Simulation summary

Within r2SCAN, MgLa2TiO6 (space group P4/mmm) (remark: doubtful) is found to have an average electron effective mass of 0.64 mₑ.

Within MS2, perovskite F<sub>3</sub>KMg (space group No. 221) is found to have an average electron effective mass of 0.51 mₑ.

Within r2SCAN, ordered Sc<sub>0.25</sub>Ga<sub>0.25</sub>Al<sub>0.5</sub>N (space group No. 156) is found to have an average electron effective mass of 0.92 mₑ.

Within r2SCAN, tetragonal perovskite O<sub>3</sub>SnSr is found to have an average electron effective mass of 0.30 mₑ.